| Compound | Space group | Case | Functional | Result | measured |
|---|---|---|---|---|---|
| Na8Ta9N18 | C2/m | (11-1) surface | r²SCAN | surface energy γ 0.97 J m⁻² | - |
| trigonal Cs3Sc2Te4 | P-3m1 | - | r2SCAN+rVV10 | ρ 4.51 g/cm3; decomposition energy (negative if stable) 88 meV/atom; atomization energy per atom 3.61 eV/atom; DOS at the Fermi level 0.37 per eV per atom | - |
| tetragonal Ba2CuWO6 | I4/mmm | - | r2SCAN+U | bulk modulus K 130 GPa | - |
| cubic TiPd12 | Im-3 | (111)-oriented surface | r²SCAN | WF 4.82 eV | - |
| Ga2S3 | P21 | - | r2SCAN+rVV10, without spin-orbit coupling, averaged at 300 K, over all directions | average hole effective mass 2.78 mₑ | - |
| rhombohedral Ca3TeO6 | R-3 | - | r²SCAN | enthalpy of formation -2.64 eV/atom | - |
| C49 HfSi2 | - | (021)-oriented surface | r²SCAN | WF 4.82 eV | HfSi2 (Cmcm): work function 4.51 eV (298 K) |
| triclinic Be2In2O5 | P-1 | - | r²SCAN | enthalpy of formation -2.23 eV/atom | - |
| Ag2SnCl4 | I4/mmm | - | r2SCAN+rVV10 | magnetization M 0.00 μ_B/atom | - |
| rhombohedral CaVO2 | R-3m | start: r²SCAN | spin-polarised G0W0@r2SCAN | energy separation from the CBM up to the lowest empty d state in one-shot GW on r2SCAN 0.06 eV | - |
| rhombohedral BaSrPt | R-3m | - | vdW-DF-cx | ρ 6.83 g/cm3; DOS at the Fermi level 0.342 per eV per atom | - |
| Cu15O16 | P-1 | - | r2SCAN+U+rVV10 | shear modulus of elasticity 27 GPa; Young's modulus of elasticity 75 GPa | - |